HSEsol run on ordered InTe0.5S0.5(100) surface (space group No. 31), 8.5 Å thick film finished: ionization energy = 5.92 eV
SCAN run on MoSe2, substitutional vanadium on the molybdenum site in a sheet, V doping level: 14.3% finished: ionization energy = 5.56 eV